Simulation summary

Formula; Functional; Remark; Standard deviation over sites of the lowest single-hop barrier for Cl migration, charge +1 [eV]
one Cl atom replacing one O atom in amorphous In-Ga oxide (In:Ga atomic ratio 1:5); HISS; "a learned potential made the glass; not checked against measurements; a lower hop is often missed; one hop doesn't show how mobile it is; the sites that gave a value needn't be typical"; 0.74